Calculated properties

## AgCrP2Se6, two-dimensional structure, in-plane uniaxial ε = +3.6%, ⊥ shortest lattice translation
SevenNet-0 (machine-learned potential) results
energy difference ΔE with respect to the unstrained lattice: 3.222 meV atom⁻¹
uniaxial membrane stress (negative in compression): 0.813 N/m

## CoPt2NiAl4 (I4mm), +2% biaxial strain in the (001) plane, other dimensions held
PET-OMat-S (machine-learned potential) results
energy difference ΔE with respect to the unstrained lattice: 9.866 meV atom⁻¹
average in-plane normal stress (+ tensile, − compressive): 5.654 GPa

## tetragonal Ba2TiSnO6 (P4mm), +2% isotropic strain within the (001) plane
rigid-ion Morse (force field) results
remark: doubtful
energy difference ΔE with respect to the unstrained lattice: 8.204 meV atom⁻¹
average in-plane normal stress (+ tensile, − compressive): 4.736 GPa

## orthorhombic ScGaAlN3 (Imm2), +2% biaxial strain parallel to (001), zero out-of-plane strain
PBE results
energy difference ΔE with respect to the unstrained lattice: 12.34 meV atom⁻¹
average in-plane normal stress (+ tensile, − compressive): 9.678 GPa